Calculated properties

compound & space group & case & method & remark & result & lab value \\
\hline
Pb5S2Se2Te & R-3m & - & DFT-PBEsol & - & average volume per atom 28 Å^3/atom & - \\
monoclinic AgAlW2O8 & P2/c & - & DFT-PBEsol & - & computed E_g (direct) 2.108 eV & - \\
orthorhombic InB2N3 & Cmc2_1 & +0.75% biaxial strain parallel to (100) & PET-OMAD-S (machine-learned potential) & without LO-TO splitting & ω_max(Γ) 1017 cm-1 & - \\
monoclinic ordered Mg0.5Zn0.5Se & Cm & uniaxially strained by -1.2% along [001] & HSE06@PBE & - & computed E_g (direct) 2.811 eV & - \\
monoclinic CoNi3Ge4 & Pm & - & DFT-PBE & - & formation energy -0.2 eV atom⁻¹ & - \\
smithsonite (ZnCO3) & - & - & DFT-PBEsol & - & minimum optical phonon frequency ω_min at the Γ point (imaginary modes negative) 146.0 cm-1; average ε_∞ 3.513; polarization-averaged long-wavelength refractive index 1.874; refractive index difference n_e − n_o -0.252 & refractive index = 1.7, size of the birefringence = 0.228 (smithsonite, at 589 nm) \\
tetragonal Mo2BC & I-4m2 & -2% biaxial strain parallel to (001) & DFT-PBEsol & - & density of states within about 0.2 eV of the Fermi energy 0.516 states/eV per atom; E(ε) − E(0) 5.040 meV per atom; mean in-plane stress (negative in compression) -0.173 GPa & - \\
rhombohedral ZnSnSbBi & R3m & - & DFT-PBE & - & average volume per atom 28 Å^3/atom & - \\